Cleavage along the (100) plane of cubic SiC (carborundum) (F$\bar{4}$3m) was studied in r2SCAN (remark: this method missed its lab check; may depend on the slab's thickness; leaves out plastic flow and lattice trapping), where its lowest mode-I Griffith critical stress intensity K$_G$ among all crack-front directions equals 1.77 MPa m^0.5 and its Griffith fracture toughness K_Ic (max. over crack front orientations) equals 1.80 MPa m^0.5.

Within HSE06 ΔSCF on r2SCAN+rVV10 geometries, a C atom (in C2H6Al; bonded to 3 H and Al; C-Al 1.99 Å) of the adsorbed product of the step O-H* + AlMe3 → O-AlMe2* + CH4 on OH-terminated bixbyite Y$_2$O$_3$(111) with a bridging OH density of 3.1 nm⁻² (0.52 nm⁻² coverage) (remark: not checked against measurements; the product may have lower forms) is found to have a C 1s binding energy shift relative to C bonded to 3 H and Al in gas-phase trimethylaluminum of -1.97 eV.

N on Se's site next to O on Se's site in 2H-WSe2 (P63/mmc) (2H polytype, at the measured lattice, charge -1, C3v symmetry, local vibrational mode: the 5th highest of 5, mostly of atoms other than the defect's N and O, degenerate, in a phonon gap) was studied in r2SCAN (remark: its lab check passed, but had no case like this), where its ν$_{harm}$ equals 153 cm-1.

A Si atom (in Cl3Si; bonded to 3 Cl, and to Ti of the surface) of the adsorbed product of the step SiCl3* → SiCl2* + Cl* (earlier: Si2Cl6 dissociates at its bond to SiCl3; SiCl3 = trichlorosilyl) on clean (100)-oriented TiN surface (0.86 nm⁻² coverage) was studied in PBEsol ΔSCF on r2SCAN+rVV10 geometries (remark: its lab check passed, but had no case like this; the program warned about the relaxation's electronic state; the product may have lower forms), where its Si 2p3/2 core-level binding energy relative to E$_F$ (calibrated against one experimental peak) equals 101.80 eV.

Au on Ga's site in wurtzite GaN (P63mc) (charge +1, spin 3/2, about C3v symmetry, nucleus: N with 4 Ga at 1.93 to 1.96 Å, 4.93 Å from the atom with the most spin, mean of 6 alike) was studied in HSE06, where its isotropic hyperfine parameter A$_{iso}$ of ¹⁴N equals 1.00 MHz, its axial part b of the ¹⁴N hyperfine interaction (A∥ = a$_{iso}$ + 2b) equals 0.54 MHz, its e²Qq/h (¹⁴N) equals 0.14 MHz, its asymmetry parameter η equals 0.44, its spin density integrated over the atom's Voronoi cell equals 0.028 electrons and its atomic s spin population ρ$_s$ (PAW sphere) equals 0.001 electrons.

The reaction Si-N + HCl → Si-Cl + H-N of one molecule with one Si-N bond in vitreous Si$_2$N$_2$O (post-reaction configuration for one typical 1.72 Å bond, original first shell of the attacked Si: 4 N, of the leaving N: 3 Si at 118° and 128° to the bond) was studied in r2SCAN+rVV10 (remark: a learned potential made the glass; other bonds change too; the molecule splits at another bond first; the attacked bond doesn't fully break), where its leaving-group distance d(Si–N_lg) at the attacked Si equals 1.91 Å, its r(Si_attacked–Cl_molecule) equals 2.23 Å, its distance between the Cl of the molecule and the transferred H equals 3.86 Å and its N(leaving)–H(transferred) distance equals 1.04 Å.

Within RPBE on r2SCAN geometries, vacancy-mediated migration of Ge in cubic AuAl$_2$ (gold dialuminide) (Fm$\bar{3}$m) (Al-site substitutional–vacancy pair, vacancy also on the Al site) (remark: not checked against measurements) is found to have an E$_b$(solute–vacancy), with E$_b$ > 0 for attraction of 0.29 eV.

A complex of an Y-on-Hf substitution and a C-on-O substitution (YHf–CO) in o-hafnium dioxide (Pca2$_1$) (charge 0, spin 1/2, on the O site with 4 Hf at a mean 2.18 Å, about C1 symmetry, nucleus: O with 3 Hf at 2.04 to 2.14 Å, 2.68 Å from the atom with the most spin) was studied in PBEsol on HSE06 geometries (remark: the electron may be partly the host's own), where its ¹⁷O A$_{iso}$ equals -9.15 MHz, its ¹⁷O anisotropic HFCC A$_{aniso}$ (A∥ = A$_{iso}$ + 2A_aniso) equals -6.00 MHz, its ¹⁷O quadrupole coupling constant equals 1.22 MHz and its spin density integrated over the atom's Voronoi cell equals 0.043 electrons.

Within r2SCAN+rVV10//rev-vdW-DF2, the RuCl₂(CO)₂* fragmentation step giving RuCl₂(CO)* + CO* on a RuAl(110) slab with an Al/Ru mixed termination (remark: the same calculation in rev-vdW-DF2 missed its lab check; an earlier saddle may be higher; the slab's lower magnetic state isn't used) is found to have a barrier height from the adsorbed reactant to the transition state of 0.42 eV.

Within r2SCAN + a Boltzmann size-effect model, orthorhombic CaIn$_4$Ni (Cmcm) ((011) single crystal, transport along [100], fully diffuse surface scattering (p = 0)) (remark: not checked against measurements; its bulk resistivity comes from a calculation that missed its lab check) is found to have a 295 K resistivity of a square nanowire, 5 nm × 5 nm cross-section of 31.7 μΩ·cm, a 295 K resistivity of a square nanowire, 10 nm × 10 nm cross-section of 20.5 μΩ·cm and a 295 K resistivity of a square nanowire, 20 nm × 20 nm cross-section of 14.9 μΩ·cm.

one rhodium atom incorporated at the ruthenium lattice site 2.2 Å below the ruthenium/silicon-terminated (110) surface of RuSi with the CsCl-type structure was studied in BEEF-vdW on rescaled rev-vdW-DF2 geometries (remark: the same calculation in rev-vdW-DF2 missed its lab check on pure metals), where its ΔE$_{sub}$ (Rh from Rh(s), Ru to Ru(s)) equals -0.19 eV and its impurity segregation energy, E(this site) − E(same site type 4.2 Å deep) equals -0.16 eV.

Within r2SCAN, C-doped GaAlAs$_2$ (P-4m2, 1.56% of As sites substituted, 3.4×10²⁰ cm⁻³) (periodically doped ordered alloy, neutral impurities, r2SCAN cell parameters from before doping, excluding SOC) (remark: the same calculation in HSE06 missed its lab check) is found to have a doping-induced increase in optical bandgap of 0.101 eV, a hole conductivity effective mass of 0.476 m₀ and an unscreened free-carrier plasma energy of 0.996 eV.

the reaction MoHCp2* → MoCp2* + H* on Si-terminated hexagonal MoSi2(10-11) was studied in optB88-vdW//rev-vdW-DF2 (remark: the same calculation in rev-vdW-DF2 missed its lab check; the surface itself rearranges), where its barrier height from the adsorbed reactant to the transition state equals 0.33 eV.

Within r2SCAN, an O atom (bonded to 4 In; to 3 In without the defect; 3.68 Å from the defect) at an O vacancy with one H 2.8 Å away (charge -1; as H on metal; the missing O was bonded to 3 In; the metals nearest to the vacant site are In at 1.5 Å, In at 1.9 Å, In at 2.3 Å, In at 2.8 Å and In at 3.4 Å) in amorphous In-Zn oxide (In:Zn = 5:1) (remark: such values missed their lab check; a learned potential made the glass; metals trap two of the electrons, and in HSE06 such forms are almost never as stable as charge +1) is found to have a ¹⁷O NMR quadrupolar coupling parameter C_Q of 4.19 MHz and an electric field gradient asymmetry parameter of 0.30.

The band of the antisymmetric B-H stretch of BH2 bonded to two Ge (one mode per cell) at the reacting site after the step B2H6(g) → BH3* + BH3(g) (at the two atoms of one dimer (bare Ge and bare Ge)) on otherwise H-covered Ge(001)-2×1 (2.6 nm² cell) was studied in rev-vdW-DF2 (remark: the product may have lower forms), where its average length of the stretching bonds equals 1.204 Å.

Within HSE06-D3//r2SCAN+rVV10, WF$_6$ on AlN(10$\bar{1}$0) with every top Al capped by one NH$_2$ and every top N capped by one H (coverage 1.08 per nm², reacted: split into WNH2F5 (with NH2 from the surface, on N) and F (on Al), 1 W-F bond opened) (remark: not checked against measurements; other products may be lower) is found to have a reactive chemisorption energy, gas-phase reference (negative = exothermic) of -1.93 eV.